Calculated properties

amorphous Ga-Zn oxide (Ga:Zn = 5:1), Ga atom (bonded to 4 O; to 5 O without the defect; 3.30 Å from the defect) at an O vacancy holding one H (charge -1; as H on metal; the missing O was bonded to 2 Ga and 2 Zn; nearest metals Zn at 1.6 Å, Ga at 1.8 Å, Ga at 2.1 Å, Zn at 2.2 Å and Ga at 3.2 Å)
functional: HSE06 on r2SCAN geometries
remark: such values missed their lab check; a learned potential made the glass; metals trap two of the electrons
C_Q(⁷¹Ga): -21.9 MHz

amorphous phase of In-Ga-Zn-O with 3:2:1 cation stoichiometry, Ga atom (bonded to 5 O; 2.84 Å from the defect) at interstitial H (charge -1; as H on metal; nearest metals Ga at 1.7 Å, Ga at 1.9 Å, Ga at 2.8 Å, Ga at 2.9 Å and In at 3.3 Å)
functional: r²SCAN
remark: such values missed their lab check; a learned potential made the glass; usually not the lowest form at this charge
C_Q(⁷¹Ga): 13.5 MHz
quadrupole asymmetry parameter η: 0.79

amorphous indium gallium oxide with an atomic In:Ga ratio of 1:5, Ga atom (bonded to 5 O; 2.50 Å from the defect) at interstitial H (charge +1; as a hydroxyl; nearest metals Ga at 2.5 Å, Ga at 2.6 Å, In at 2.7 Å, Ga at 3.2 Å and Ga at 3.4 Å)
functional: r²SCAN
remark: such values missed their lab check; a learned potential made the glass; includes a lasting rearrangement of the glass
C_Q(⁷¹Ga): 13.1 MHz
quadrupole asymmetry parameter η: 0.64

amorphous phase of In-Ga-Zn-O with 4:1:1 cation stoichiometry, Ga atom (bonded to 4 O; 2.44 Å from the defect) at an O vacancy with one H 4.0 Å away (charge -1; as H on metal; the missing O was bonded to 4 In; the metals nearest to the vacant site are In at 1.7 Å, In at 1.9 Å, In at 2.0 Å, Zn at 3.7 Å and Ga at 3.8 Å)
functional: r²SCAN
remark: such values missed their lab check; a learned potential made the glass; metals trap two of the electrons, and in HSE06 such forms are almost never as stable as charge +1
C_Q(⁷¹Ga): 14.6 MHz
quadrupole asymmetry parameter η: 0.54